Calculated properties

Compound & Space group & Theory & Result \\
\hline
BaLaAuTe3 & Cmcm & r2SCAN+rVV10 & hole mass (along a) 0.24 m_e; hole mass (along b) 0.87 m_e; hole mass (along c) 0.93 m_e \\
Ni$_2$HoP$_2$ & I4/mmm & r²SCAN & interband ε2 (3 eV) 12; interband ε2 (5 eV) 7.6 \\
Sr2Zn4InSi3 & P-4m2 & r²SCAN & states at the Fermi level 0.22 per eV per atom \\
rhombohedral NaIn$_{2}$PuBr$_{6}$ & No. 146 & r2SCAN+U & other spins edge below the valence band top 0.21 eV; other spins edge above the conduction band bottom 1.68 eV \\